Simulation summary

formula & case & method & remark & net Ir loading per cycle at T = 200 °C [atoms/nm²] \\
\hline
two-step (AB) thermal ALD of Ir on single-crystal Ir(211), A = Ir(CH2CHCH2)3, B = O2 & doses: 10 Pa for 2 s then 100 Pa for 10 s, with 5 s purges & a mean-field microkinetic model on optB88-vdW//rev-vdW-DF2 (worse than guessing on published processes) & this model missed its lab check; every site acts as a step edge in the model; the precursor already loosens a ligand as it lands; the model has no sink for the precursor's carbon, so any that stays limits growth; no growth of Ir, with solid IrO2 favoured; that may be false, as this functional puts deposition too far uphill; a gap in growth may be false, as a full layer can jam in the model & 0.00 \\